When tetragonal BaTiO3 in P4mm (-0.5% uniaxial strain along [001]) is calculated with GW (G0W0 from PBEsol), the calculated smallest direct gap is 3.762 eV. As measured, unstrained BaTiO3 (tetragonal, P4mm) has a smallest direct gap of 3.13 eV (single crystal, 298 K, from k^2 extrapolation, optical absorption edge).

We ran DFT (LDA) on α-LiAlO2 in R-3m and found that its calculated smallest direct gap is 6.934 eV.

When Y3GaN4 in R-3m is calculated with DFT (LDA), the calculated smallest direct gap is 1.321 eV.

When LuInGa2O6 in P-3m1 (-1% biaxial strain parallel to (0001)) is calculated with WC, the calculated smallest direct gap is 1.780 eV.

When Pb2HfZrO6 in I4mm is calculated with DFT (LDA), the calculated smallest direct gap is 2.532 eV.

We ran DFT (r2SCAN) on GeSe2 in Fdd2 (+2.25% biaxial strain parallel to (001)) and found that its calculated smallest direct gap is 1.869 eV. In experiments on unstrained GeSe2 (P21/c), the band gap is 2.5 eV (crystalline).

We ran PBE+D3(BJ) on Au2WS4 in P-42m (+3% [110] uniaxial strain) and found that its calculated smallest direct gap is 0.957 eV.

When RbNaH2O2 in Pm is calculated with HSE06@PBE, the calculated smallest direct gap is 4.343 eV.